Simulation summary

Within DD-r2SCAN, the $\mathrm{B_{Si}}$–$\mathrm{Al_{Si}}$ complex in Si$_{2}$N$_{2}$O in Cmc2$_{1}$ (in its lowest form at each charge) (remark: the supercell may bias an open shell's anisotropy; not checked against measurements) is found to have a lowest principal value of the force dipole tensor at defect charge q = 0 (positive when it dilates the crystal) of -5.5 eV, an intermediate eigenvalue of the elastic dipole tensor in charge state 0 (positive for lattice expansion) of 0.1 eV and an elastic dipole tensor, max. principal value (q = 0, > 0 for expansion) of 0.7 eV. Within DFT-r2SCAN, the $\mathrm{Cu_{i}}$–$\mathrm{Lu_{Hf}}$ complex in monoclinic HfO$_{2}$ (in its lowest form at each charge) (remark: the supercell may bias an open shell's anisotropy; not checked against measurements) is found to have a lowest of the three principal elastic dipole components, charge +1, Fermi level pinned to the VBM (positive = lattice dilation) of 7.5 eV, a median eigenvalue of P$_{ij}$ for q = +1 and E$_{F}$ = E$_{v}$ (positive = lattice expansion) of 13.5 eV and a highest elastic dipole principal value for the defect with charge +1, Fermi level at the top of the valence band (expansion positive) of 20.2 eV.